Within DFT (PBEsol), ScAgAl (P6̄m2) is found to have an elastic-constant Debye temperature TD of 388.6 K.
CuCdInS3 (Cm) was studied in DFT (LDA), where its elastic-constant Debye temperature TD equals 261.6 K.
VMnGa (I4mm) was studied in DFT (PBEsol), where its elastic-constant Debye temperature TD equals 496.3 K.
Within hybrid DFT (HSE06), W₂Cu (P3̄m1) is found to have an elastic-constant Debye temperature TD of 317.8 K.
Ca2ZnO2ClBr (I4mm) was studied in DFT (PBEsol), where its elastic-constant Debye temperature TD equals 350.8 K.
Ag₂ScSn (P4/mmm) was studied in SOGGA, where its elastic-constant Debye temperature TD equals 269.8 K.
Within PET-OMAD-S (machine-learned potential), In5GaAs2Sb4 (C2) is found to have an elastic-constant Debye temperature TD of 204.8 K.
TaWTi₂C₄ (Pmm2) was studied in DFT (PBEsol), where its elastic-constant Debye temperature TD equals 485.4 K.
Within DFT (PBEsol), MgGeAs₂O₈ (C2/m) is found to have an elastic-constant Debye temperature TD of 514.0 K.
Within DFT (PBEsol), Ba2Bi2O2Te3 (C2/m) is found to have an elastic-constant Debye temperature TD of 182.7 K.
Within hybrid DFT (HSE06), Sc₃SnTe₂ (Immm) is found to have an elastic-constant Debye temperature TD of 301.2 K.
RuRh₂Al₄ (Cmmm) was studied in DFT (PBEsol), where its elastic-constant Debye temperature TD equals 477.4 K.
Within MACE-MPA-0 (machine-learned potential), La2AgAuO6 (Pm) is found to have an elastic-constant Debye temperature TD of 319.8 K.
Within DFT (PBEsol), TaWMoSi₆ (Fmm2) is found to have an elastic-constant Debye temperature TD of 612.0 K.
SrCuLaSe₃ (P2₁/m) was studied in DFT (PBEsol), where its elastic-constant Debye temperature TD equals 237.2 K.
LiMgN₃O₆ (R3m) was studied in DFT (PBEsol), where its elastic-constant Debye temperature TD equals 361.2 K.
Within DFT (PBEsol), CoNiSn₂ (P3̄m1) is found to have an elastic-constant Debye temperature TD of 324.8 K.
Na2H4O2BrI (Pmm2) was studied in DFT (PBEsol), where its elastic-constant Debye temperature TD equals 213.7 K.
Within DFT (PBEsol), Hf₃NbC₂N₂ (Pmm2) is found to have an elastic-constant Debye temperature TD of 571.3 K.
WRuIr₂ (I4/mmm) was studied in DFT (PBEsol), where its elastic-constant Debye temperature TD equals 463.1 K.
Within DFT (PBEsol), ScSi2TaO8 (I-4m2) is found to have an elastic-constant Debye temperature TD of 682.9 K.
Within DFT (PBEsol), CsRb₂Br₃ (P3̄m1) is found to have an elastic-constant Debye temperature TD of 128.7 K.
Within DFT (PBEsol), MnHfN₂ (P3m1) is found to have an elastic-constant Debye temperature TD of 461.3 K.
Within DFT (PBEsol), Rb₂PbF₂Cl₂ (I4/mmm) is found to have an elastic-constant Debye temperature TD of 182.1 K.